First-principles data

Crystal & System & Method & Remark & Result \\
\hline
orthorhombic Pca2_1 HfO2:Sr (3.12% of cation sites) with compensating vacancies on 1.56% and additional uncompensated vacancies on 1.56% of the O sites & unstressed, one Hf31SrO62 SQS, +P to −P along the lowest unconstrained path located, 32 f.u. switched & r²SCAN+rVV10 & not checked against measurements; may be too high; a path that begins at a vacancy wasn't tried & switching barrier 54.8 meV per formula unit \\
Mg-Zr co-doped wurtzite AlN with 8.33% Mg and 8.33% Zr on the cation sites & (0001) film, +2% biaxial strain, one Al40Mg4Zr4N48 SQS, lowest-barrier unconstrained switching path found, 48 f.u. & DFT (LDA) & not checked against measurements & switching barrier 70.0 meV per formula unit \\
polar orthorhombic (Pca21) Hf0.25Zr0.75O2 with La on 12.5% of the cation sites and compensating vacancies on 3.12% of the O sites & stress-free, one quasi-random Zr21Hf7La4O62 cell, lowest unconstrained path found for polarization reversal in 32 formula units & HSE06 on r²SCAN+rVV10 geometries & not checked against measurements; the polar phase is strongly distorted & switching barrier 64.1 meV per formula unit \\
w-GaN:Cr with Cr at 8.33% of cation sites & zero external stress, single Ga44Cr4N48 SQS cell, concerted ferroelectric switching via layered hexagonal geometry & r²SCAN+rVV10 & not checked against measurements & switching barrier 404.6 meV per formula unit; energy of the reversed state relative to the start, with the dopants left in place 0.0 meV per formula unit \\
wurtzite AlN with Li on 4.17% of the cation sites and Ta on 4.17% of the cation sites & stress-free, one quasi-random Al44Li2Ta2N48 cell, uniform polarization reversal through the layered hexagonal structure & r²SCAN+rVV10 & not checked against measurements & switching barrier 159.1 meV per formula unit; energy of the reversed state relative to the start, with the dopants left in place 4.6 meV per formula unit; spontaneous polarization (half the charge switched along c) 130.8 μC/cm² \\
In-substituted wurtzite ZnO (cation-site fraction 12.5%) with compensating cation vacancies (cation-site fraction 6.25%) & unstressed, one Zn39In6O48 SQS, +P to −P along the lowest unconstrained path located, 48 f.u. switched & HSE06 on r²SCAN+rVV10 geometries & not checked against measurements & switching barrier 48.0 meV per formula unit \\
polar orthorhombic (Pca21) Hf0.5Zr0.5O2 with Ge on 6.25% of the cation sites and Ce on 6.25% of the cation sites & stress-free, one quasi-random Hf14Zr14Ge2Ce2O64 cell, lowest unconstrained path found for polarization reversal in 32 formula units & r²SCAN+rVV10 & not checked against measurements; the path passes a structure below both polar states; its saddle is one of uniform reversal & switching barrier 6.5 meV per formula unit \\
Pca2₁ Hf0.25Zr0.75O2 with 12.5% Sc on cation sites, compensated by vacancies on 3.12% of O sites & unstressed, one Zr21Hf7Sc4O62 SQS, +P to −P along the lowest unconstrained path located, 32 f.u. switched & DFT-PBEsol & not checked against measurements; its saddle is one of uniform reversal & switching barrier 11.7 meV per formula unit \\